formula	symmetry	case	functional	mean in-plane tensile surface stress [N/m]
ScCoP	Pnma	(101) surface, ending in ScP over Sc	DFT (r2SCAN)	1.4
Fe2AuAl3	P4/mmm	(100) surface, ending in half a plane of Al over Fe2Au	DFT (r2SCAN)	2.7
C15 YIr₂ (100)	-	outermost layer a half-occupied layer of Ir, subsurface Y	DFT (r2SCAN)	2.6
La₆SnBi (101)	P4/mmm, #123	outermost layer a half-occupied layer of LaBi, subsurface 2 La	DFT (r2SCAN)	1.3
CuZn(OH)₃Cl (101̄)	P2₁/m, #11	outermost layer Zn, subsurface Cl	r2SCAN+rVV10	-0.3
HoMn₂Ge₂ (101)	I4/mmm, #139	outermost layer Ge, subsurface Mn	DFT (r2SCAN)	1.2
cadmium silicon diarsenide (112)	P4̄m2, #115	outermost layer As, subsurface CdSi	DFT (r2SCAN)	0.7
Rb₂Cu(H₂P₂O₇)₂·2H₂O (100)	P1̄, #2	outermost layer H (out of HO), subsurface O (out of HO) and Rb	DFT (r2SCAN)	0.0